{"formula": "scandium indium selenide (ScInSe2)", "sg": "#194", "xc": "HSE06", "B_0 [GPa]": 44}
{"formula": "ZrZnGa intermetallic", "sg": "#216", "xc": "PBEsol", "B_0 [GPa]": 106}
{"formula": "calcium lanthanum tin nitride (CaLa2SnN)", "sg": "#123", "xc": "PET-MAD-S 1.6 (machine-learned potential)", "B_0 [GPa]": 73}
{"formula": "TaMo4W", "sg": "Amm2", "xc": "PBEsol", "B_0 [GPa]": 276}